Computed values

r2SCAN+rVV10 run on KInTe2 (I4/mcm) finished: harmonic average of the effective mass of holes over crystal directions = 0.596 m0
GLLB-SC run on MgBeSe2 (P3m1) finished: harmonic average of the effective mass of holes over crystal directions = 0.624 m0
DFT-PBEsol run on T2-MgAl2C2, at 4 GPa finished: harmonic average of the effective mass of holes over crystal directions = 0.611 m0
DFT (LDA) run on wurtzite ZnO (P63mc), +2.4% biaxial strain in the (0001) plane finished: harmonic average of the effective mass of holes over crystal directions = 0.425 m0, ΔE vs. the undeformed cell = 8.898 meV/atom, average in-plane stress (σ_xx + σ_yy)/2 (tensile > 0) = 5.313 GPa [measured: unstrained ZnO (wurtzite, P63mc): hole mass = 0.59 m_e]
DFT-PBEsol run on zinc-blende GaP (F-43m), -0.75% biaxial strain in the (001) plane finished: harmonic average of the effective mass of holes over crystal directions = 0.208 m0, Voigt–Reuss–Hill shear modulus = 52.99 GPa, VRH Young's modulus = 132.4 GPa, ΔE vs. the undeformed cell = 1.041 meV/atom, average in-plane stress (σ_xx + σ_yy)/2 (tensile > 0) = -1.079 GPa [measured: unstrained GaP (F-43m): hole mass = 0.6 m_e (weighted average), shear modulus = 56.5 GPa, Young's modulus = 142 GPa]
DFT-PBEsol run on ZnSiN2 (R-3m), -1.6% biaxial strain in the (0001) plane finished: harmonic average of the effective mass of holes over crystal directions = 0.658 m0, Voigt–Reuss–Hill shear modulus = 138.4 GPa, VRH Young's modulus = 356.7 GPa, elastic stiffness constant C11 = 615.6 GPa, elastic stiffness constant C12 = 153.6 GPa
revPBE run on c-BAs, -1.5% biaxial strain in the (001) plane finished: harmonic average of the effective mass of holes over crystal directions = 0.230 m0
DFT-PBEsol run on Li6BiSb (Pmmn), 2 + 2 superlattice finished: harmonic average of the effective mass of holes over crystal directions = 0.255 m0, Voigt–Reuss–Hill shear modulus = 25.03 GPa, VRH Young's modulus = 59.63 GPa, Poisson's ratio ν_H in the Hill approximation = 0.191, longitudinal wave speed c_L in a polycrystal = 3.896 km/s, polycrystalline transverse sound velocity = 2.407 km/s
DFT-PBEsol run on YAlN2 (P3m1) finished: harmonic average of the effective mass of holes over crystal directions = 1.875 m0, Voigt–Reuss–Hill shear modulus = 42.83 GPa, VRH Young's modulus = 116.5 GPa, elastic stiffness constant C11 = 201.1 GPa, elastic stiffness constant C12 = 92.33 GPa
PBEsol+D3 run on LaOCl (P4/nmm) (remark: doubtful) finished: harmonic average of the effective mass of holes over crystal directions = 1.496 m0
PBE+D3(BJ) run on cristobalite-type BPO4 (I-4) (remark: doubtful) finished: harmonic average of the effective mass of holes over crystal directions = 3.696 m0
GFN1-xTB (tight binding) run on zinc-blende BN, at 2 GPa finished: harmonic average of the effective mass of holes over crystal directions = 0.742 m0
DFT-r2SCAN run on 2H-AlN, -1% biaxial strain in the (0001) plane finished: harmonic average of the effective mass of holes over crystal directions = 0.697 m0, ΔE vs. the undeformed cell = 3.469 meV/atom, average in-plane stress (σ_xx + σ_yy)/2 (tensile > 0) = -5.149 GPa
AM05 run on ordered Ge0.25Si0.75 (P3m1), +1.6% biaxial strain in the (0001) plane, other dimensions held finished: harmonic average of the effective mass of holes over crystal directions = 0.185 m0, ΔE vs. the undeformed cell = 7.145 meV/atom, average in-plane stress (σ_xx + σ_yy)/2 (tensile > 0) = 3.341 GPa
DFT-r2SCAN run on ordered Sc0.5In0.5N (R-3m) finished: harmonic average of the effective mass of holes over crystal directions = 0.424 m0, Voigt–Reuss–Hill shear modulus = 115.8 GPa, VRH Young's modulus = 291.1 GPa, elastic stiffness constant C11 = 395.1 GPa, elastic stiffness constant C12 = 114.5 GPa
DFT-PBEsol run on HgZn2S3 (I-4m2) finished: harmonic average of the effective mass of holes over crystal directions = 0.249 m0, Voigt–Reuss–Hill shear modulus = 25.96 GPa, VRH Young's modulus = 69.54 GPa, elastic stiffness constant C11 = 113.4 GPa, elastic stiffness constant C12 = 38.61 GPa